The reaction Si-O + HCl → Si-Cl + H-O of one molecule with one Si-O bond in amorphous organosilicate dielectric (SiCOH) averaging 0.67 methyl groups per silicon atom (simulated as Si₂₇C₁₈O₄₅H₅₄) (at one 1.63 Å bond picked for a low transition state, with the attacked Si bonded to 3 O and 1 C, and the leaving O to 2 Si at an angle of 140° to the bond) was studied in rev-vdW-DF2 on r2SCAN+rVV10 geometries (remark: not checked against measurements; the glass is a bond-switching model), where its energy of the pre-reaction complex relative to the gas-phase molecule and the bare glass equals -0.33 eV.